First-principles data

| Crystal | Space group | Case | Method | Remark | Phonon thermal conductivity at 300 K with the defect's mass mismatch but unchanged force constants [W/m-K] | LTC at 300 K with the defect modelled solely by changes in interatomic force constants [W/m-K] |
|---|---|---|---|---|---|---|
| 3C-SiC | F-43m | Pb on Si's site, neutral, 1e20 defects/cm³ | PBEsol (partly with r2SCAN force constants) + T-matrix and Boltzmann transport | the same calculation in r2SCAN missed its lab check; from a small supercell, whose images affect the defect strongly | 159 | 343 |